Simulation summary

| compound | symmetry | system | functional | remark | result |
|---|---|---|---|---|---|
| A-lanthanum sesquioxide | - | point defect Si$_\text{La}$, overall spin moment 1 μB when the defect charge is 0, 0 μB when it is -1, metastable arrangement when it is -1 | HSE06 | one charge is never the lowest (negative U); depends on the cell's size; such values missed their lab check | relaxation energy (charge 0, from the geometry of charge -1) 0.75 eV; Huang Rhys factor (charge 0, from the geometry of charge -1) 23; effective phonon energy (charge 0, along the 0/-1 configuration coordinate) 24 meV; effective phonon energy (charge -1, along the 0/-1 configuration coordinate) 23 meV |
| zircon-type ZrSiO$_4$ | - | point defect Y$_\text{Zr}$, net spin moment: 2 μB for charge +1, 1 μB for charge 0 | HSE06 | - | transition level above valence band (+1/0) 0.05 eV; transition level below conduction band (+1/0) 6.41 eV |
| a-InGaZnO (In:Ga:Zn = 5:1:6) | - | O atom (bonded to 1 In and 3 Zn; 3.81 Å from the defect) at interstitial H (charge -1; as a hydroxyl; nearest metals Zn at 2.3 Å, Zn at 2.6 Å, In at 2.7 Å, In at 2.9 Å and In at 2.9 Å) | LAK on r²SCAN geometries | such values missed their lab check; a learned potential made the glass; it may ionize in a larger cell; metals trap two of the electrons, and in HSE06 such forms are almost never as stable as charge +1; includes a lasting rearrangement of the glass | quadrupole coupling C_Q of ¹⁷O -2.64 MHz |
| Cu-site Ta at the symmetric tilt grain boundary with (112) boundary plane and [1-10] tilt axis in θ-CuAl$_2$ | - | areal solute density 1/0.83 nm⁻² | PBEsol | not checked against measurements; may depend strongly on the coverage; the fracture surfaces are metastable | Rice-Wang change in the work of separation per solute atom (negative if embrittling) (solute at its most stable site on either fracture surface) 0.12 eV |
| OH⁻-mediated Si–O bond scission in aqueous SiF$_3$-OGa(OH)$_2$(H$_2$O) (a molecular model of gallium silicate) | - | 1 M etchant, 3 more waters treated explicitly, associative channel | ωB97M-V/SMD//B3LYP-D4 | this method missed its lab check; includes the metal's uptake of water; the metal may hold too few waters; forms with a further bridge, which can be much lower, were left out | Gibbs energy of the third intermediate relative to the separated reactants (adduct, 25 °C) -70.5 kJ/mol; Gibbs energy of the product complex relative to the separated reactants (25 °C) -70.6 kJ/mol |
| HfSSe/GaSe van der Waals bilayer in AbbA BaC stacking, upper HfSSe layer with Se facing GaSe, S facing vacuum and Hf in between | - | stacking notation starts at the bottom, capitals mark anions, common in-plane lattice imposed on the layers | r²SCAN+rVV10 | not checked against measurements | interlayer spacing between the facing atomic planes 3.297 Å; electrostatic potential step (vacuum above minus below) 57.0 mV; interlayer shear mode of rigid layers 11.4 cm-1; interlayer breathing mode of rigid layers 26.1 cm-1; electron transfer from the lower layer to the upper 0.38 ×10¹² cm⁻² |
| self-trapped holes (a peroxide at charge +2) in amorphous In-Zn oxide (In:Zn = 5:1) | - | on atoms a few Å around a VBM O site, original O–In distances 2.16, 2.16, 2.25, 2.49 Å, E$_F$ = CBM, perfect-film reference | HSE06 | a learned potential made the glass; not checked against measurements, and a related check on crystals missed; a single hole may be bound too weakly; one site in one model | formation energy (charge +1) 1.35 eV |
| ZrB2 | P6/mmm | Pt migration by the interstitial mechanism | r2SCAN | not checked against measurements | energy of the true interstitial above the lowest form, where it takes a host atom's site 4.13 eV |
| solid Cr(C10H12O2)(CO)3 (C10H12O2 has SMILES CC1(c2ccccc2)OCCO1) | - | molecular solid, P-1, 2 f.u. per primitive cell | rev-vdW-DF2 | this method missed its lab check on differences between like compounds; melting and decomposition are ignored; this method overstates metal-organics' vapor pressures, on average over tenfold; this functional's sublimation energies depend on the pseudopotentials | log10 of the vapor pressure in Pa (25 °C) -3.1; log10 of the vapor pressure in Pa (75 °C) -0.2; log10 of the vapor pressure in Pa (125 °C) 2.0; log10 of the vapor pressure in Pa (175 °C) 3.6; sublimation temperature at a vapor pressure of 1 Torr 402 K |
| amorphous Hf2Si2O5N2 | - | reaction Si-N + H2 → Si-H + H-N of one molecule with one Si-N bond, at one 1.71 Å bond picked for a low transition state, with the attacked Si bonded to 2 O and 2 N, and the leaving N to 1 Si and 3 Hf at angles of 84°, 123° and 134° to the bond | r²SCAN+rVV10 | a learned potential made the glass | zero-point correction to the energy of the molecule beside the bond before it reacts (relative to the free gas and the empty glass) 0.15 eV |
| the reaction CH2CHCH* → CHCHCH* + H* on Al-terminated NiAl(100) | - | - | rev-vdW-DF2 | not checked against measurements | reaction energy (each species adsorbed separately) -0.62 eV |
| MgZnO$_2$ | Pmc2$_1$ | point defect H$_\text{i}$, alloy with ordered site occupancies | HSE06 | a lower state may be missing | highest stable charge 1 e; lowest stable charge 0.00 e |
| amorphous indium-gallium oxide (1:1 In:Ga) | - | In atom (bonded to 5 O; 2.87 Å from the defect) at an O vacancy (charge 0; the missing O was bonded to 2 In and 2 Ga; nearest metals In at 2.0 Å, Ga at 2.0 Å, Ga at 2.4 Å, In at 2.9 Å and In at 3.4 Å) | HSE06 on r²SCAN geometries | such values missed their lab check, which had only other elements; a learned potential made the glass; the sign means little, as η is near 1 | quadrupole coupling C_Q of ¹¹⁵In 233 MHz |
| MgO | Fm-3m | Ga on Mg's site next to Ga on Mg's site, charge -1, spin 1/2, about C2h symmetry, nucleus: Mg with 6 O at 2.01 to 2.12 Å, 4.24 Å from the atom with the most spin, mean of 4 alike | PBEsol on HSE06 geometries | this charge is never the stable one | quadrupole coupling eQVzz/h of ²⁵Mg -3.94 MHz; net spin on the atom (in its Voronoi cell) 0.004 electrons |
| GaAs (gallium monoarsenide) | F-43m | Zn_Ga at the As core of the perfect 60° dislocation, Burgers vector 1/2⟨110⟩, line along ⟨110⟩, glide plane (111), core structure: glide set, with a 5/7 ring and a single period, one defect per 16.0 Å of line | dielectric-dependent r²SCAN hybrid on r²SCAN geometries | the same calculation in r2SCAN missed its lab check in Si; includes the potential of a charged line, which depends on the cell | binding energy to the dislocation (positive if they attract, charge -1) 0.29 eV |
| RuAl (ruthenium monoaluminide) | Pm-3m | In diffusion by exchange with a vacancy, substitutional on the Ru site, paired with a Ru vacancy, chemical potentials limited by the elemental phases or spontaneous vacancy formation, competing compounds neglected | PBEsol on r²SCAN geometries | the same calculation in r2SCAN missed its lab check; an upper bound; diffusion in real samples may be far faster | activation energy of diffusion with equilibrium vacancies (Ru-rich) 4.07 eV; activation energy of diffusion with equilibrium vacancies (Al-rich) 2.82 eV |
| [Ru(HO$_2$)$_2$(H$_2$O)$_4$]²⁺/[Ru(HO$_2$)$_2$(H$_2$O)$_4$]⁺ redox pair in water | - | ligand, in any protonation state: peroxide | PBE0-D3(BJ)/SMD//B3LYP-D4 with no outer waters and a literature proton hydration energy | the same calculation in ωB97M-V/SMD missed its lab check; the method's mean absolute error on like measurements is 0.38 V; a ligand is largely a radical, so the oxidation state is only formal | standard reduction potential vs SHE 1.27 V |
| NbB$_2$ (niobium diboride) | P6/mmm | Cl diffusing interstitially, in the (001) plane, where transport is slowest | PBEsol + harmonic transition-state theory on rescaled r²SCAN geometries and vibrations | not checked against measurements; the real crystal is probably full of vacancies, unlike this ideal one; the small cell strains the interstitial, raising its energy; the small cell strains the saddle, raising its energy; most of the impurity would be trapped at vacancies, so a measured diffusivity would be lower | log10 of the diffusivity in m²/s (100 °C) -18.7; log10 of the diffusivity in m²/s (400 °C) -13.1; log10 of the diffusivity in m²/s (800 °C) -10.5; activation energy of diffusion (Arrhenius slope at 400 °C) 0.93 eV; log10 of the diffusion prefactor D0 in m²/s (400 °C) -6.2 |
| homogeneous gas-phase protolytic reaction between BCl$_3$ and HBr producing BBrCl$_2$ and HCl | - | - | PBE0-D3(BJ)//ωB97X-D3(BJ) | the same calculation in ωB97M-V missed its lab check on activation energies | activation enthalpy at 298 K (from separated reactants, singlet path) 76.2 kJ/mol |
| bare tetragonal W2N(001), of the β-Mo2N type | - | ordered monolayer of the amine C12H27N (R-NH2 → RNH2*, R = dodecyl), 5.46 molecules per nm², 1 per cell | optB88-vdW on rev-vdW-DF2 geometries | this kind of calculation missed its lab check; such changes were mostly too negative; noisy by about 0.05 eV; its size may be too small, as electrons can leak through the layer | change in work function on coating -2.57 eV |
| clean Al(111) | - | C atom (in C8H13Pt; bonded to 3 H and Pt; one of 2 alike) of the adsorbed product of the step Pt(MeCp)Me3 → Pt(MeCp)Me2* + Me*, adsorption density 0.91 nm⁻² | r²SCAN ΔSCF on r²SCAN+rVV10 geometries | its lab check passed, but had no case like this; the product may have lower forms | core-level C 1s binding energy (from the Fermi level, calibrated to one measured line) 283.83 eV |
| wurtzite ZnO | P63mc | Cu on Zn's site next to S on O's site, charge +1, spin 1, about Cs symmetry, nucleus: Zn with 3 O at 1.94 to 1.95 Å and 1 S at 2.29 Å, 3.72 Å from the atom with the most spin, mean of 2 alike | HSE06 | the isotropic part lacks core polarization | isotropic ⁶⁷Zn hyperfine coupling a -3.31 MHz; axial ⁶⁷Zn hyperfine coupling b (A∥ = a + 2b) -0.53 MHz |
| HfO$_2$(-111) (monoclinic, hydroxylated, terminal OH 2.3/nm², bridging OH 2.3/nm²) | - | band of the S-C stretch of CH2 bonded to C and S (one mode per cell) at the reacting site after the step OH* + EtSH → SEt* + H2O, in-plane cell area of 1.3 nm² | PBEsol | not checked against measurements; the product may have lower forms; rough, from few k-points | infrared intensity (per cell, summed over both in-plane directions) 2.0 km/mol |
| hydroxylated alpha-Al$_2$O$_3$ (0001) carrying 15.3 × 10¹⁴ bridging OH/cm² | - | band of the O-H stretch of OH bonded to two Al (one mode per cell) at the reacting site after the step O-H* + Ru(EtCp)2 → O-Ru(EtCp)* + EtCpH, in-plane cell area of 1.4 nm² | PBEsol | such values missed their lab check in r2SCAN+rVV10; the product may have lower forms | harmonic wavenumber 3698 cm-1 |
| an O vacancy with added 2 H near the interface of amorphous HfO2 on amorphous InGaZnO4 | - | 2.0 Å into the amorphous InGaZnO4 from interface 2 | HISS | one site in one model; a nearby site is lower; a lower state of another sort isn't counted; a lower structure may be missing; the passivant doesn't stay bonded at the defect; not checked against measurements | binding energy (positive if bound) relative to 2 free H atoms (charge +2 before and after) 4.96 eV; binding energy (positive if bound) relative to 2 free H atoms (Fermi level at the VBM of amorphous InGaZnO4) 11.77 eV; binding energy (positive if bound) relative to 2 free H atoms (Fermi level at mid-gap of amorphous InGaZnO4) 8.22 eV; binding energy (positive if bound) relative to 2 free H atoms (Fermi level at the CBM of amorphous InGaZnO4) 4.96 eV |
| Sb_n cluster (n = 2) on silylated α-cristobalite SiO$_2$(101) (OSiMe3 coverage 2.4 nm⁻², OH coverage 2.4 nm⁻²) | - | non-reacted adsorption configuration | r²SCAN+rVV10 | this method missed its lab check; may include a change of the surface itself; an atom lies within the surface | energy of the heaped or upright form less the flat-lying form -0.08 eV |
| amorphous indium-gallium oxide (2:1 In:Ga) | - | O atom (bonded to 2 In and 1 Ga; 3.99 Å from the defect) (the lower in coupling of 2 such) at an O vacancy holding one H (charge -1; as H on metal; the missing O was bonded to 4 In; nearest metals In at 2.0 Å, In at 2.2 Å, In at 2.4 Å, In at 2.6 Å and Ga at 3.4 Å) | LAK on r²SCAN geometries | such values missed their lab check; a learned potential made the glass; it may ionize in a larger cell; metals trap two of the electrons, and in HSE06 such forms are almost never as stable as charge +1; includes a lasting rearrangement of the glass | quadrupole coupling C_Q of ¹⁷O 4.99 MHz |
| 4H-carborundum | - | B$_\text{Si}$–Cl$_\text{C}$ pair, 4H polytype, charge +1, spin 1/2, on the hexagonal site of C and the quasi-cubic site of Si, about C1 symmetry, nucleus: Si with 4 C at 1.89 to 1.90 Å and 1 Si at 2.64 Å, 2.64 Å from the atom with the most spin | r²SCAN on HSE06 geometries | the isotropic part lacks core polarization | isotropic ²⁹Si hyperfine coupling a -20.5 MHz; axial ²⁹Si hyperfine coupling b (A∥ = a + 2b) -1.18 MHz |
| a-InGaZnO (In:Ga:Zn = 2:3:1) | - | O atom (of those within 4 Å) whose 1s level changes most at an O vacancy (charge +2) | LAK with a full core hole on r²SCAN geometries | such values missed their lab check; a learned potential made the glass; some sites include a lasting rearrangement of the glass | onset of the O K-edge absorption (where the cross-section reaches 0.25 Mb, with 1 eV broadening, calibrated to ZnO's measured peak, mean over the 7 sites where it's bonded to 1 In and 2 Ga) 532.34 eV; onset of the O K-edge absorption (where the cross-section reaches 0.25 Mb, with 1 eV broadening, calibrated to ZnO's measured peak, mean over the 4 sites where it's bonded to 1 In, 2 Ga and 1 Zn) 532.31 eV; centroid of the O K-edge absorption (over 528 to 548 eV, with 1 eV broadening, calibrated to ZnO's measured peak, mean over 36 sites) 538.41 eV; centroid of the O K-edge absorption (over 528 to 548 eV, with 1 eV broadening, calibrated to ZnO's measured peak, lowest of 36 sites) 537.71 eV; centroid of the O K-edge absorption (over 528 to 548 eV, with 1 eV broadening, calibrated to ZnO's measured peak, highest of 36 sites) 538.98 eV; scatter (1σ) of the centroid of the O K-edge absorption (over 36 sites) 0.26 eV |
| amorphous Ga-Zn oxide (Ga:Zn = 1:5) | - | O atom (bonded to 3 Zn; to 4 Zn without the defect; 3.21 Å from the defect) at an O vacancy (charge +2; the missing O was bonded to 2 Ga and 1 Zn; nearest metals Zn at 2.3 Å, Ga at 2.9 Å, Ga at 2.9 Å, Zn at 3.0 Å and Zn at 3.2 Å) | r2SCAN | not checked against measurements; a learned potential made the glass; includes a lasting rearrangement of the glass; without the cell's charged background, about 0.2 eV higher per unit of positive charge; with the core hole its sign may differ | initial-state O 1s binding-energy shift (relative to its element's mean in the defect-free film) 0.33 eV; initial-state O 1s binding-energy shift (relative to the same atom without the defect) 0.04 eV |
| BNH$_3$F$_3$ in solid form | - | 8-formula-unit primitive cell of the Pbca molecular solid | rev-vdW-DF2 | this method missed its lab check on differences between like compounds | change in zero-point energy on sublimation -5.6 kJ/mol |
| an extra Au atom in amorphous InGaZnO4 | - | mean over cells' lowest sites | r2SCAN | not checked against measurements; a learned potential made the glass | transition level above valence band (+3/+1) 0.22 eV |